First-principles data

InAlTe2 (space group P63mc), interstitial H by r2SCAN+rVV10, against HSE06's band edges (remark: relaxed again to a c axis 7% shorter than its try's) -> donor level below the CBM 1.00 eV, acceptor level above the VBM 0.27 eV, min(ET − EV, EC − ET) for the deepest defect level 0.27 eV, E_f(H_i⁺, EF = E_VBM) 1.04 eV
Be₂Si₂C₃ (space group P4₂/nmc), H at an interstitial site by a hydrogen-like model (on r2SCAN's band mass) (remark: a hydrogen-like estimate) -> donor level below the CBM 0.02 eV, min(ET − EV, EC − ET) for the deepest defect level 0.02 eV
sodium barium telluride (Na₂BaTe₂) (space group P3̄m1), Sb dopant on a Te site by r2SCAN, against HSE06's band edges -> donor level below the CBM 2.72 eV, dopant acceptor ionization energy EA − EV 1.25 eV, min(ET − EV, EC − ET) for the deepest defect level 1.25 eV
Se₄S (space group P3₂21), H at an interstitial site by r2SCAN+rVV10, against HSE06's band edges (remark: relaxed again to a volume 9% smaller than its try's) -> donor level below the CBM 0.99 eV, acceptor level above the VBM 0.89 eV, min(ET − EV, EC − ET) for the deepest defect level 0.89 eV, E_f(H_i⁺, EF = E_VBM) 0.81 eV
chalcopyrite BeSiN₂, Cu at an interstitial site by a hydrogen-like model (on r2SCAN's band mass) (remark: a hydrogen-like estimate) -> donor level below the CBM 0.07 eV
wurtz-stannite Li₂CdSiS₄, P dopant on a S site by r2SCAN+rVV10, against HSE06's band edges -> donor level below the CBM 2.57 eV, acceptor level above the VBM 2.03 eV, min(ET − EV, EC − ET) for the deepest defect level 1.89 eV, acceptor-related emission peak energy 1.45 eV, classical carrier capture barrier ΔEb 0.90 eV
B1 MgO, Cu at an interstitial site by r2SCAN, against HSE06's band edges -> donor level below the CBM 1.06 eV, min(ET − EV, EC − ET) for the deepest defect level 1.06 eV
scandium molybdenum oxide (Sc₂MoO₆) (space group P4₂/mnm), Cu at an interstitial site by r2SCAN, against HSE06's band edges -> donor level below the CBM 0.59 eV, min(ET − EV, EC − ET) for the deepest defect level 0.87 eV
SiBCP (space group P3m1), H at an interstitial site by r2SCAN, against HSE06's band edges -> donor level below the CBM 1.07 eV, acceptor level above the VBM 0.42 eV, min(ET − EV, EC − ET) for the deepest defect level 0.42 eV, E_f(H_i⁺, EF = E_VBM) 2.21 eV
Al₁₆P₈I₁₃Br₁₁ (space group P1), Te dopant on an I site by r2SCAN, against HSE06's band edges -> donor level below the CBM 2.72 eV, acceptor level above the VBM 1.09 eV, min(ET − EV, EC − ET) for the deepest defect level 1.09 eV, defect-related photoluminescence (PL) peak energy 1.59 eV, classical carrier capture barrier ΔEb 1.68 eV
Cu₄Al₄TeS₇ (space group Pm), H at an interstitial site by r2SCAN, against HSE06's band edges -> donor level below the CBM 1.65 eV, acceptor level above the VBM 0.74 eV, min(ET − EV, EC − ET) for the deepest defect level 0.74 eV, formation energy of H_i⁺ at the VBM relative to H₂ gas 1.10 eV
silver cadmium gallium telluride (AgCd₂GaTe₄) (space group I4̄2m), H at an interstitial site by r2SCAN+rVV10, against HSE06's band edges -> donor level below the CBM 0.58 eV, acceptor level above the VBM 0.83 eV, min(ET − EV, EC − ET) for the deepest defect level 0.58 eV, E_f(H_i⁺, EF = E_VBM) 1.03 eV
calcium tin selenide (Ca₂SnSe₃) (space group C2/c), H at an interstitial site by r2SCAN, against HSE06's band edges -> donor level below the CBM 1.35 eV, acceptor level above the VBM 0.71 eV, min(ET − EV, EC − ET) for the deepest defect level 0.71 eV, E_f(H_i⁺, EF = E_VBM) 1.28 eV
scheelite-type HfSiO₄, Ni at an interstitial site by r2SCAN, against HSE06's band edges -> donor level below the CBM 1.96 eV, acceptor level above the VBM 5.64 eV, min(ET − EV, EC − ET) for the deepest defect level 3.18 eV
Mg₂GeO₄ (space group P4₁22), Cl at an interstitial site by r2SCAN, against HSE06's band edges -> donor level below the CBM 1.86 eV, acceptor level above the VBM 3.80 eV, min(ET − EV, EC − ET) for the deepest defect level 1.86 eV
lithium calcium tin telluride (Li₂Ca₂Sn₂Te₅) (space group P3̄m1), H at an interstitial site by r2SCAN, against HSE06's band edges -> donor level below the CBM 1.11 eV, acceptor level above the VBM 0.59 eV, min(ET − EV, EC − ET) for the deepest defect level 0.59 eV, E_f(H_i⁺, EF = E_VBM) 1.36 eV
SiO₂ (space group C2/c), Cu at an interstitial site by r2SCAN, against HSE06's band edges -> donor level below the CBM 1.81 eV, acceptor level above the VBM 5.94 eV, min(ET − EV, EC − ET) for the deepest defect level 1.81 eV
zinc beryllium telluride (ZnBe₃Te₄) (space group I4̄2m), H at an interstitial site by r2SCAN, against HSE06's band edges -> donor level below the CBM 1.93 eV, acceptor level above the VBM 0.82 eV, min(ET − EV, EC − ET) for the deepest defect level 0.82 eV, E_f(H_i⁺, EF = E_VBM) 1.42 eV
K₃HgInTeS₃ (space group P2₁/c), Te vacancy by r2SCAN, against HSE06's band edges -> donor level below the CBM 1.68 eV, min(ET − EV, EC − ET) for the deepest defect level 0.70 eV
BaSi₄O₉ (space group P6̄c2), H at an interstitial site by r2SCAN, against HSE06's band edges -> donor level below the CBM 2.10 eV, min(ET − EV, EC − ET) for the deepest defect level 2.10 eV, acceptor level above the VBM 4.09 eV, formation energy of H_i⁺ at the VBM relative to H₂ gas -1.57 eV
TaBr₃Cl (space group C2/m), H at an interstitial site by r2SCAN+rVV10, against HSE06's band edges (remark: relaxed again to an a axis 11% shorter than its try's) -> donor level below the CBM 0.91 eV, acceptor level above the VBM 1.54 eV, min(ET − EV, EC − ET) for the deepest defect level 0.91 eV, E_f(H_i⁺, EF = E_VBM) 0.36 eV
indium aluminum phosphide (In₂Al₃P₅) (space group Cmc2₁), Si dopant on a P site by r2SCAN, against HSE06's band edges -> donor level below the CBM 2.29 eV, dopant acceptor ionization energy EA − EV 0.59 eV, min(ET − EV, EC − ET) for the deepest defect level 0.59 eV
strontium indium sulfide (SrIn₂S₄) (space group I422), Cd dopant on an In site by r2SCAN+rVV10, against HSE06's band edges -> donor level below the CBM 2.32 eV, acceptor level above the VBM 0.93 eV, min(ET − EV, EC − ET) for the deepest defect level 0.93 eV, acceptor-related emission peak energy 1.87 eV, classical carrier capture barrier ΔEb 1.44 eV
Be₃SeS₂ (space group Cmc2₁), H at an interstitial site by r2SCAN, against HSE06's band edges -> donor level below the CBM 2.55 eV, acceptor level above the VBM 1.23 eV, min(ET − EV, EC − ET) for the deepest defect level 1.23 eV, E_f(H_i⁺, EF = E_VBM) 1.50 eV